Simulation summary

crystal	symmetry	system	method	result
Ag2GaCrSe4	C2	-	r²SCAN+rVV10	crystallographic density Dx 5.64 g/cm3; energy relative to the most stable decomposition products 151 meV/atom; cohesive energy Ec 3.39 eV/atom; density of states at the Fermi level 0.18 per eV per atom
Ti2Ta3Ni13Te2	P-4m2	-	r²SCAN	volume 14.3 Å^3/atom
Mn2CrAl	Fm-3m	(110) surface	r²SCAN	surface energy 1.61 J/m²
BaNd4Os5Si15	I4	(1 2 3)-oriented surface	r²SCAN	surface energy 1.46 J/m²
Fe7Co2	P-3m1	(10-16) surface	r²SCAN	workfunction 4.15 eV
V13S24	R-3	-	r²SCAN	maximum local magnetic moment 1.84 μB; saturation magnetisation μ_0M_s 0.30 T; lowest energy among non-FM spin configurations, referenced to FM 13 meV per magnetic atom
Ni43Au14BeSi	P3	-	r²SCAN	crystallographic density Dx 12.17 g/cm3; energy relative to the most stable decomposition products 78 meV/atom; cohesive energy Ec 4.31 eV/atom; density of states at the Fermi level 0.89 per eV per atom
Cs3VO4	Pnma	-	r²SCAN	volume 23.6 Å^3/atom
Ba2WO5	Pnma	(1 0 0)-oriented surface	r²SCAN	surface energy 0.59 J/m²
Ti4Al2ON	P-3m1	(0001) surface	r²SCAN	workfunction 4.64 eV
pyrite-type PdAs2	-	(1 1 0)-oriented surface	r²SCAN	workfunction 4.77 eV
Ca2Sc2O5	Pbam	point defect H_i	derived from the study of a defect (r²SCAN, against HSE06's band edges), and from the study of self-trapping (r²SCAN, with the carrier's self-interaction removed)	energy to replace an electron hole with H⁺ -1.29 eV